DFT results

calcium magnesium oxide (CaMg₃O₄) (Cmmm), neutral missing O atom by r2SCAN => M_tot(with vacancy) − M_tot(pristine) 0.00 Bohr magnetons
double perovskite Ba₂YMoO₆, neutral missing O atom by r2SCAN => M_tot(with vacancy) − M_tot(pristine) 2 Bohr magnetons
CuCd2GaS4 (I-42m), neutral Cu vacancy by r2SCAN => M_tot(with vacancy) − M_tot(pristine) 0.92 Bohr magnetons
Zn2AsN3 (Cmc21), neutral Zn vacancy by r2SCAN => M_tot(with vacancy) − M_tot(pristine) 0.00 Bohr magnetons
niobium molybdenum oxide (NbMo₂O₆) (P4₂nm), neutral missing Mo atom by r²SCAN+U => M_tot(with vacancy) − M_tot(pristine) 2 Bohr magnetons
gadolinium molybdenum oxide (GdMo₁₆O₄₄) (R3̄), neutral missing O atom by r2SCAN => M_tot(with vacancy) − M_tot(pristine) -1.54 Bohr magnetons
Wadsley–Roth Nb₉VO₂₅, neutral missing O atom by r2SCAN => M_tot(with vacancy) − M_tot(pristine) 0.41 Bohr magnetons
intermetallic Pt₃In₂Bi (Cmcm), neutral missing In atom by r²SCAN+rVV10 => M_tot(with vacancy) − M_tot(pristine) 0.00 Bohr magnetons